First-principles data

compound & space group & case & functional & remark & result \\
\hline
La9In3N2 & P-3m1 & neutral La interstitial, 28-atom cell & HISS & - & N(E) within ~0.4 eV of E_F 0.599 states/eV per atom \\
α-BaZrP2O8 & C2/m & Cl substituting for O (site 2 of 3), 1 in 32 & PBEsol & - & total spin magnetic moment of the cell 1 μ_B; largest on-site spin moment 0.136 μ_B \\
TiS5 & Cmcm & 2D sheet, layer count 1 & LDA & doubtful: it includes the strain energy of another functional's geometry & formation energy per atom -0.85 eV atom⁻¹ \\
Ti3Ru3Ni2Al2 & Amm2 & (010)-oriented surface, 6.2 Å slab & PBEsol & - & WF 4.59 eV \\
Ba2PdGa2 & C2/m & - & r2SCAN & - & calculated bandgap 0.00 eV \\
ordered InSe0.75S0.25 & Pm & - & HSE06+D3 & - & cell volume per atom 29.3 Å^3/atom \\
MgCu6Zn6 & P6/mmm & neutral antisite Mg on the Zn sublattice (15-fold site), 39-atom supercell, elemental reference states & HSE06 & doubtful: it includes the strain energy of another functional's geometry & E_form -0.07 eV \\
ordered Sn0.125Ge0.875 & Pm & neutral Sn vacancy (site 1 of 2), 32-atom supercell & PBEsol & - & N(E) within ~0.4 eV of E_F 0.196 states/eV per atom \\